Simulation summary

At the r2SCAN with HSE06 band edges level, a F atom occupying an O lattice site in titanium tin oxide (TiSn₉O₂₀) (C2/m) (site 4i at 0.06 0 0.25) (remark: further charges may be stable) shows a zero-phonon line energy E_ZPL for capture of a hole by the defect with charge 0 of 2.78 eV, a lattice reorganization energy λ (h⁺ capture, initial q = 0) of 0.75 eV, a mean phonon energy Eph for capture of a hole by the 0 charge state of 75 meV, a lower limit on the Huang–Rhys factor for hole capture by a center of charge 0 of 10.1, a classical hole capture barrier (q = 0) of 1.36 eV and a vertical emission energy for radiative hole capture by the 0 state of 2.02 eV.